DFT results

Cd2MgS2Se (I-4m2), (001) plane strained biaxially by +2.4%
functional: r²SCAN
lattice constant a: 4.278 Å
lattice constant c: 16.88 Å
density: 4.218 g/cm³
mean distance to the nearest neighbour: 2.533 Å
shortest distance from Mg to its first shell of neighbours: 2.472 Å
longest distance from Mg to its first shell of neighbours: 2.472 Å

LiCuAl2Se4 (I-42m)
functional: HSE06
lattice constant a: 5.515 Å
lattice constant c: 11.73 Å
density: 4.100 g/cm³
mean distance to the nearest neighbour: 2.425 Å